DFT results

Cl segregated to the Σ11 (113)[1-10] symmetric tilt GB in face-centred cubic Ir, solute coverage 1.17 atoms/nm² by DFT (r2SCAN) (remark: this method missed its lab check) => segregation energy from its most stable site in bulk Ir (negative if bound) (most stable site) -1.23 eV